{"compound": "NaErS2", "space_group": "R-3m", "method": "LDA", "largest spin moment on one atom [μB]": 2.672}